Simulation summary

amorphous multicomponent oxide with In, Ga and Zn cations in a mole ratio of 5:1:6, O atom (bonded to 2 In and 1 Zn at 1.91 to 2.09 Å), defect-free quenched configuration #2 | HSE06 on r2SCAN geometries (remark: such values missed their lab check; a learned potential made the glass) | ¹⁷O NMR quadrupolar coupling parameter C_Q: 3.89 MHz
non-polar orthorhombic (Pbcn) Hf0.5Zr0.5O2 with Al on 12.5% of the cation sites and Nb on 12.5% of the cation sites, stress-free, one quasi-random Hf12Zr12Al4Nb4O64 cell | DFT (r2SCAN) (remark: not checked against measurements) | pseudocubic lattice parameter, shortest axis: 4.869 Å | intermediate pseudocubic lattice parameter: 5.139 Å | pseudocubic long-axis length: 5.666 Å